Calculated properties

Crystal	System	Functional	Remark	Initial-state Ga 1s binding-energy shift (relative to its element's mean in the defect-free film) [eV]	Initial-state Ga 1s binding-energy shift (relative to the same atom without the defect) [eV]
amorphous oxide of Ga and Zn in the atomic ratio 5:1	Ga atom (bonded to 4 O; to 5 O without the defect; 2.27 Å from the defect) at an O vacancy (charge +2; the missing O was bonded to 3 Ga and 1 Zn; nearest metals Ga at 2.1 Å, Ga at 2.3 Å, Ga at 2.8 Å, Zn at 2.9 Å and Ga at 3.1 Å)	r²SCAN	not checked against measurements; a learned potential made the glass; includes a lasting rearrangement of the glass; without the cell's charged background, about 0.2 eV higher per unit of positive charge; with the core hole its sign may differ	0.15	0.37
amorphous In-Ga-Zn oxide (In:Ga:Zn = 1:1:2)	Ga atom (bonded to 4 O; 2.39 Å from the defect) at interstitial H (charge -1; as a hydroxyl; nearest metals Ga at 2.4 Å, In at 2.6 Å, Zn at 2.9 Å, Ga at 3.1 Å and Ga at 3.3 Å)	r²SCAN	not checked against measurements; a learned potential made the glass; metals trap two of the electrons, and in HSE06 such forms are almost never as stable as charge +1; includes a lasting rearrangement of the glass; without the cell's charged background, about 0.2 eV higher per unit of positive charge; with the core hole its sign may differ	0.01	0.38
amorphous InGaZnO_x (In/Ga/Zn molar ratio 1/3/2)	Ga atom (bonded to 4 O; 3.27 Å from the defect) at interstitial H (charge +1; as a hydroxyl; nearest metals Zn at 2.4 Å, Zn at 2.5 Å, In at 2.6 Å, Zn at 2.7 Å and Zn at 3.0 Å)	r²SCAN	not checked against measurements; a learned potential made the glass; without the cell's charged background, about 0.2 eV higher per unit of positive charge; with the core hole its sign may differ	-0.01	-0.10
amorphous In-Ga-Zn oxide (In:Ga:Zn = 5:1:3)	Ga atom (bonded to 4 O; 2.45 Å from the defect) at interstitial H (charge -1; as a hydroxyl; nearest metals Ga at 2.4 Å, Ga at 2.5 Å, In at 2.6 Å, Zn at 3.0 Å and In at 3.1 Å)	r²SCAN	not checked against measurements; a learned potential made the glass; it may ionize in a larger cell; metals trap two of the electrons, and in HSE06 such forms are almost never as stable as charge +1; includes a lasting rearrangement of the glass; without the cell's charged background, about 0.2 eV higher per unit of positive charge; with the core hole its sign may differ	-0.21	0.22
amorphous InGaZnO_x (In/Ga/Zn molar ratio 2/3/1)	Ga atom (neighbours O at 1.81, 1.81, 1.83 and 1.94 Å; nearest metal Zn at 2.79 Å; 2.73 Å from the defect) at an O vacancy (charge +2; the missing O was bonded to 2 Ga and 1 Zn; nearest metals Zn at 1.6 Å, Ga at 2.4 Å, Ga at 2.7 Å, Zn at 3.5 Å and Ga at 3.5 Å)	r²SCAN	not checked against measurements; a learned potential made the glass; without the cell's charged background, about 0.2 eV higher per unit of positive charge; with the core hole its sign may differ	0.19	0.65
amorphous InGaZnO4	Ga atom (bonded to 4 O; 3.46 Å from the defect) at an O vacancy (charge 0; the missing O was bonded to 1 In and 3 Zn; nearest metals Zn at 1.7 Å, Zn at 1.9 Å, In at 2.0 Å, Zn at 2.5 Å and Ga at 3.5 Å)	r²SCAN	not checked against measurements; a learned potential made the glass; it may ionize in a larger cell; with the core hole its sign may differ	-0.05	0.00
amorphous Ga2O3	Ga atom (with a share of the trapped electrons; neighbours O at 1.95, 1.97 and 1.98 Å; nearest metal Ga at 2.46 Å; 2.45 Å from the defect) at an O vacancy holding one H (charge -1; as H on metal; the missing O was bonded to 3 Ga; nearest metals Ga at 1.7 Å, Ga at 1.8 Å, Ga at 2.5 Å, Ga at 3.0 Å and Ga at 3.7 Å)	r²SCAN	not checked against measurements; a learned potential made the glass; metals trap two of the electrons, and in HSE06 such forms are almost never as stable as charge +1; without the cell's charged background, about 0.2 eV higher per unit of positive charge; with the core hole its sign may differ	0.32	-0.07
amorphous oxide of In and Ga in the atomic ratio 1:1	Ga atom (bonded to 4 O; 3.38 Å from the defect) at interstitial H (charge +1; as a hydroxyl; nearest metals In at 2.7 Å, In at 2.7 Å, Ga at 2.8 Å, In at 2.8 Å and In at 2.9 Å)	r²SCAN	not checked against measurements; a learned potential made the glass; includes a lasting rearrangement of the glass; without the cell's charged background, about 0.2 eV higher per unit of positive charge; with the core hole its sign may differ	0.55	0.25
amorphous InGaZnO_x (In/Ga/Zn molar ratio 4/2/3)	Ga atom (bonded to 5 O; 3.21 Å from the defect) at an O vacancy holding one H (charge -1; as H on metal; the missing O was bonded to 2 In and 1 Ga; nearest metals Ga at 1.7 Å, In at 2.1 Å, Zn at 2.7 Å, In at 3.4 Å and Zn at 3.5 Å)	r²SCAN	not checked against measurements; a learned potential made the glass; it may ionize in a larger cell; metals trap two of the electrons, and in HSE06 such forms are almost never as stable as charge +1; includes a lasting rearrangement of the glass; without the cell's charged background, about 0.2 eV higher per unit of positive charge; with the core hole its sign may differ	0.37	0.06
amorphous oxide of In and Ga in the atomic ratio 3:1	Ga atom (bonded to 4 O; 3.01 Å from the defect) at interstitial H (charge -1; as H on metal; nearest metals Ga at 1.5 Å, Ga at 3.0 Å, In at 3.0 Å, Ga at 3.1 Å and Ga at 3.2 Å)	r²SCAN	not checked against measurements; a learned potential made the glass; usually not the lowest form at this charge; without the cell's charged background, about 0.2 eV higher per unit of positive charge; with the core hole its sign may differ	0.38	0.05
amorphous InGaZnO_x (In/Ga/Zn molar ratio 3/1/2)	Ga atom (bonded to 4 O; 2.68 Å from the defect) at an O vacancy holding two H (charge +2; as one H on metal and a hydroxyl; the missing O was bonded to 4 In; nearest metals In at 2.0 Å, In at 2.2 Å, In at 2.3 Å, In at 2.5 Å and Ga at 3.5 Å)	r²SCAN	not checked against measurements; a learned potential made the glass; includes a lasting rearrangement of the glass; without the cell's charged background, about 0.2 eV higher per unit of positive charge; with the core hole its sign may differ	0.15	-0.10
amorphous In-Ga oxide (In:Ga = 1:5)	Ga atom (bonded to 6 O; 2.89 Å from the defect) at interstitial H (charge +1; as a hydroxyl; nearest metals Ga at 2.3 Å, Ga at 2.6 Å, Ga at 2.6 Å, Ga at 2.7 Å and Ga at 2.9 Å)	r²SCAN	not checked against measurements; a learned potential made the glass; without the cell's charged background, about 0.2 eV higher per unit of positive charge; with the core hole its sign may differ	-0.08	0.14
amorphous InGaZnO_x (In/Ga/Zn molar ratio 2/2/1)	Ga atom (bonded to 5 O; 3.04 Å from the defect) at interstitial H (charge +1; as a hydroxyl; nearest metals Zn at 2.3 Å, Zn at 2.5 Å, In at 2.7 Å, Ga at 2.9 Å and Ga at 3.0 Å)	r²SCAN	not checked against measurements; a learned potential made the glass; includes a lasting rearrangement of the glass; without the cell's charged background, about 0.2 eV higher per unit of positive charge; with the core hole its sign may differ	0.41	0.40
amorphous In-Ga-Zn oxide (In:Ga:Zn = 3:1:1)	Ga atom (bonded to 4 O; 3.53 Å from the defect) at an O vacancy (charge 0; the missing O was bonded to 3 In; nearest metals In at 1.9 Å, In at 1.9 Å, In at 2.0 Å, Ga at 3.5 Å and In at 3.8 Å)	r²SCAN	not checked against measurements; a learned potential made the glass; with the core hole its sign may differ	0.14	0.03
amorphous oxide of In and Ga in the atomic ratio 2:1	Ga atom (with a share of the trapped electrons; neighbours O at 1.90, 1.91 and 1.99 Å; nearest metal In at 2.60 Å; 4.14 Å from the defect) at interstitial H (charge -1; as a hydroxyl; nearest metals In at 2.4 Å, In at 2.5 Å, In at 2.6 Å, Ga at 2.8 Å and In at 3.1 Å)	r²SCAN	not checked against measurements; a learned potential made the glass; the structure isn't a minimum in HSE06; it may ionize in a larger cell; metals trap two of the electrons, and in HSE06 such forms are almost never as stable as charge +1; without the cell's charged background, about 0.2 eV higher per unit of positive charge; with the core hole its sign may differ	-0.13	-0.18
amorphous In-Ga-Zn oxide (In:Ga:Zn = 1:2:1)	Ga atom (bonded to 4 O; 3.39 Å from the defect) at interstitial H (charge -1; as H on metal; nearest metals Ga at 1.7 Å, Zn at 1.7 Å, Ga at 2.5 Å, Zn at 2.7 Å and Ga at 3.0 Å)	r²SCAN	not checked against measurements; a learned potential made the glass; usually not the lowest form at this charge; includes a lasting rearrangement of the glass; without the cell's charged background, about 0.2 eV higher per unit of positive charge; with the core hole its sign may differ	0.14	0.28